{"compound": "alpha-cristobalite SiO2 (101) surface carrying 4.9 × 10¹⁴ single silanols/cm²", "system": "band of the Si-O stretch of OH bonded to Si (mixed with the bend of OH bonded to Si; motion of the slab's own bonds; 3 modes per cell) at the reacting site before the step Hf-O-H* + ZrCl4 → Hf-O-ZrCl3* + HCl (earlier: HfCl4 binds at O-H and loses Cl as HCl, then H2O replaces the grafted group's Cl with OH, releasing HCl (three times)), 1.6 nm² cell", "method": "GGA-PBEsol", "remark": "such values missed their lab check in r2SCAN+rVV10", "harmonic freq. (intensity-weighted avg.) [cm^-1]": 930}
{"compound": "amorphous InGaZnO4 cooled from the melt at 3 K/ps", "system": "O atom (bonded to 2 In, 1 Ga and 1 Zn; 3.90 Å from the defect) at an O vacancy (charge 0; the missing O was bonded to 2 Ga and 1 Zn; nearest metals Ga at 1.4 Å, Zn at 1.4 Å, Ga at 2.1 Å, Zn at 3.5 Å and Zn at 3.6 Å)", "method": "LAK on r2SCAN geometries", "remark": "such values missed their lab check; a learned potential made the glass", "¹⁷O quadrupole coupling C_Q (eQV_zz/h) [MHz]": -2.32}
{"compound": "(2×2)-O/Ru(0001) (0.25 ML, hcp hollow)", "system": "C atom (bonded to 2 H, C and S) of intact adsorbed EtSH, coverage 0.99 per nm²", "method": "r2SCAN+rVV10", "bond length d(C-H) [Å]": 1.09, "bond length d(C-C) [Å]": 1.51, "bond length d(C-S) [Å]": 1.84, "perpendicular height above the outermost heavy atom of the adsorbate-free substrate [Å]": 2.3}
{"compound": "amorphous indium zinc oxide with an atomic In:Zn ratio of 2:1", "system": "In atom (bonded to 5 O; 3.54 Å from the defect) at interstitial H (charge -1; as a hydroxyl; nearest metals Zn at 2.6 Å, In at 2.7 Å, In at 2.8 Å, Zn at 2.9 Å and In at 3.1 Å)", "method": "HSE06 on r2SCAN geometries", "remark": "such values missed their lab check, which had only other elements; a learned potential made the glass; it may ionize in a larger cell; metals trap two of the electrons, and in HSE06 such forms are almost never as stable as charge +1", "nuclear quadrupole interaction constant C_Q(¹¹⁵In) [MHz]": -102}
{"compound": "gaseous MoF4Cl2⁻", "system": "doublet, anion of: dichlorotetrafluoromolybdenum", "method": "ωB97X-D3(BJ)", "smallest molybdenum–fluorine internuclear separation (central atom to ligand) [Å]": 1.839, "longest center-to-ligand Mo–F distance [Å]": 1.892, "molybdenum–chlorine distance (centre to ligand) [Å]": 2.349, "∠Cl–Mo–Cl [°]": 180, "Cl-Mo-F bond angle [°]": 90, "F-Mo-F bond angle (min.) [°]": 90}
{"compound": "reaction CH3NH2* → CH3NH* + H* on Si-terminated ZrSi2(021) (axes c < a < b)", "method": "rev-vdW-DF2", "remark": "not checked against measurements", "reaction energy E_rxn, non-interacting separate adsorbates [eV]": -1.11}
{"compound": "a-In–Ga–Zn–O with cation ratio In:Ga:Zn = 2:2:1", "system": "Ga atom (neighbours O at 1.80, 1.82, 1.85 and 1.93 Å; nearest metal In at 2.97 Å), defect-free, quenched sample 1", "method": "r2SCAN ΔSCF", "remark": "not checked against measurements; a learned potential made the glass", "ΔEB(Ga 2p) with respect to the pristine-film Ga average [eV]": -0.01}
{"compound": "two-atom system of uncharged Pd and Ba in free space", "system": "lowest electronic state found, relative to the separate atoms", "method": "scalar-relativistic r2SCAN", "remark": "not checked against measurements", "E_int at R = 1.4 Å [eV]": 39.82, "E_int at R = 1.5 Å [eV]": 23.98, "E_int at R = 1.6 Å [eV]": 13.75, "E_int at R = 1.8 Å [eV]": 2.885, "E_int at R = 2 Å [eV]": -1.454, "E_int at R = 2.2 Å [eV]": -3.007}
{"compound": "a-In–Ga–Zn–O with cation ratio In:Ga:Zn = 1:4:1", "system": "Ga atom (with a share of the trapped electrons; neighbours O at 1.89, 1.97 and 1.99 Å; nearest metal Zn at 2.37 Å; 2.51 Å from the defect) at interstitial H (charge -1; as a hydroxyl; nearest metals Ga at 2.4 Å, Ga at 2.4 Å, Ga at 2.4 Å, Ga at 2.5 Å and Ga at 2.8 Å)", "method": "HSE06 on r2SCAN geometries", "remark": "such values missed their lab check; a learned potential made the glass; it may ionize in a larger cell; metals trap two of the electrons, and in HSE06 such forms are almost never as stable as charge +1", "⁷¹Ga QCC (C_Q) [MHz]": -30.5, "electric-field-gradient (EFG) asymmetry η": 0.17}
{"compound": "(10-10) WAl5 surface", "space_group": "P6_322, No. 182", "system": "outer planes as cut: Al3W/Al4/Al3W/Al2 at depths of 0.0/1.4/2.9/4.2 Å", "method": "rev-vdW-DF2", "remark": "not checked against measurements", "work function φ [eV]": 4.3}
{"compound": "acetic acid adsorbed on Si(111), with one Cl on each top Si atom", "system": "coverage 0.87 per nm², intact", "method": "rev-vdW-DF2//r2SCAN+rVV10", "remark": "not checked against measurements", "adsorption energy E_ads (negative = exothermic) [eV]": -0.22}
{"compound": "reaction MoO2Cl2* + H* → MoO2Cl* + HCl* on Mo/Si-terminated tetragonal MoSi2(110)", "method": "harmonic transition-state theory on rev-vdW-DF2", "remark": "this method missed its lab check on barriers; probably too high; only an estimate, as no saddle converged", "log10(kf/s⁻¹) at 200 °C, per site at unit coverages": -2.6, "log10(kf/s⁻¹) at 300 °C, per site at unit coverages": 0.5, "log10(kf/s⁻¹) at 400 °C, per site at unit coverages": 2.7, "common logarithm of the rate constant of the back reaction in s⁻¹ per site, at 300 °C and unit coverages": 10.3}
{"compound": "alpha-quartz GeO2", "system": "fluorine dopant on an oxygen site (F_O), charge 0, spin 1/2, about C1 symmetry, nucleus: O with 2 Ge at 1.73 to 1.76 Å, 3.42 Å from the atom with the most spin", "method": "DD-PBE0 on HSE06 geometries", "remark": "this charge is never the stable one", "¹⁷O isotropic hyperfine coupling constant [MHz]": -14.8, "oxygen-17 anisotropic hyperfine constant b, defined by A∥ = a + 2b [MHz]": -0.91, "CQ(¹⁷O) [MHz]": -7.74, "net spin within the atom's Voronoi cell [electrons]": 0.014}
{"compound": "free-standing (101) slab of tetragonal (P42/nmc) Hf0.5Zr0.5O2 with 5 cation layers", "system": "indexed on a 3.6 × 3.6 × 5.2 Å cell, Hf and Zr in alternate planes, with 1 × (O added as a peroxide) on each face per 45 Å² cell", "method": "r2SCAN+rVV10", "remark": "not checked against measurements", "surface excess stress parallel to the cell edge of length 7.16 Å (positive values indicate tension) [N/m]": 2.62, "diagonal component of the surface stress tensor perpendicular to the 7.16 Å lattice vector (tension taken as positive) [N/m]": 3.83, "unsigned shear surface stress along the cell's 7.16 Å side [N/m]": 0.01}
{"compound": "monoclinic ZrO2(-111) with a bridging hydroxyl coverage of 4.5 OH/nm²", "system": "reaction O-H* + SiMe3(NMe2) → O-SiMe3* + HNMe2 (first ligand exchange), 1.33 nm² cell", "method": "rev-vdW-DF2//r2SCAN+rVV10", "remark": "r2SCAN+rVV10 missed its lab check on barriers", "transition-state energy relative to the adsorbed state [eV]": 0.57, "energy of the transition state above the separated reactants [eV]": -0.21, "backward barrier from the adsorbed products [eV]": 1.06, "energetic span of the reaction path, desorption included (largest rise from any state to a later one) [eV]": 0.63}
{"compound": "zinc blende AlAs", "system": "vanadium dopant on an aluminum site", "method": "r2SCAN with HSE06 band edges", "remark": "less sure for a partly filled d or f shell; this method missed its lab check", "donor level (1+/0) above Ev [eV]": 0.14, "donor ionization energy (1+/0) [eV]": 1.95, "acceptor ionization energy (0/1-) [eV]": 1.84, "acceptor level (0/1-) below Ec [eV]": 0.25}
{"compound": "first transition state in the aqueous cleavage of the Ge-O bond of GeCl3-OGeH3 (a cluster model of GeO2) by acid hydrolysis with H3O⁺", "system": "3 further explicit waters, etchant at 1 mol/L, associative path; at this point: Ge-O forms", "method": "B3LYP-D4/C-PCM", "length of the Ge–O bond to the leaving group [Å]": 1.764, "magnitude of the unstable-mode frequency [cm^-1]": 77, "length of the forming Ge–O bond [Å]": 2.482, "angle θ between the incipient bond and the bond to the leaving group (LG) [°]": 81}
{"compound": "ZnTe", "space_group": "F-43m", "system": "interstitial Mo", "method": "r2SCAN+rVV10 with HSE06 band edges", "remark": "a lower state may be missing; a charge may not be stable; a further charge may be stable", "highest stable charge state [e]": 3}
{"compound": "the aqueous cleavage of the Ge-H bond of GeH(SiH3)F-H (a cluster model of SiGe) by F⁻", "system": "3 further explicit waters, etchant at 1 mol/L, associative path", "method": "PBE0-D3(BJ)/SMD//B3LYP-D4", "remark": "this method missed its lab check", "Gibbs free energy of association of the separated reactants into the reactant complex at 25 °C [kJ/mol]": 34.3, "Gibbs free energy of the first transition state (Ge-O bond formation and 2 H transfers) relative to the separated reactants at 25 °C [kJ/mol]": 57.3, "ΔG of the adduct intermediate with respect to the separate reactants at 25 °C [kJ/mol]": 35.7, "Gibbs energy of the second transition state relative to the separated reactants (Ge-F forms, Ge-H breaks and 2 H transfers, 25 °C) [kJ/mol]": 135.0, "Gibbs free energy of the product complex relative to the separated reactants at 25 °C [kJ/mol]": 6.6}
{"compound": "180° DW on (21-30) in wurtzite-type LiI", "system": "an IDB* with a kink every 2½ cells, whose step moves those kinks", "method": "LDA on r2SCAN+rVV10 geometries", "remark": "not checked against measurements", "γDW [mJ/m²]": 33.6, "domain-wall migration barrier per unit area [mJ/m²]": 23.3}
{"compound": "Lu-substituted wurtzite GaN (41.7% cation-site substitution)", "system": "stress-free, one quasi-random Ga28Lu20N48 cell", "method": "LDA", "remark": "not checked against measurements", "piezoelectric coupling coefficient kt^2 [%]": 13.3}
{"compound": "insertion reaction MoCl5 + SiCl2 → Mo(SiCl3)Cl4 in the gas phase", "method": "r2SCAN-D4//ωB97X-D3(BJ)", "remark": "the same calculation in ωB97M-V missed its lab check on transition metals' reaction enthalpies", "heat of reaction ΔH at 298 K [kJ/mol]": -184.0}
{"compound": "amorphous gallium zinc oxide with an atomic Ga:Zn ratio of 1:1", "system": "O atom (neighbours Ga at 1.86 Å (which has 3 O), Zn at 1.90 Å (4 O), Zn at 1.94 Å (5 O); 2.87 Å from the defect) at an O vacancy (charge +1; the missing O was bonded to 2 Ga and 1 Zn; nearest metals Ga at 1.6 Å, Zn at 2.6 Å, Ga at 2.7 Å, Ga at 3.1 Å and Zn at 3.2 Å)", "method": "HSE06 on r2SCAN geometries", "remark": "not checked against measurements; a learned potential made the glass; this form is never the stable one in HSE06", "oxygen-17 isotropic hyperfine coupling (HFC) [MHz]": -66.4, "¹⁷O hyperfine tensor eigenvalue closest to zero [MHz]": -54.6, "principal ¹⁷O hyperfine coupling constant of intermediate magnitude [MHz]": -55.1, "principal value of A(¹⁷O) with the largest magnitude [MHz]": -89.4}
{"compound": "gaseous AlCl3(NCMe)⁺", "system": "doublet, cation of: (acetonitrile)trichloroaluminium", "method": "ωB97X-D3(BJ)", "highest Hirshfeld-partitioned spin population at a single Cl center": 0.49, "Hirshfeld spin population on the acetonitrile ligand": 0.00}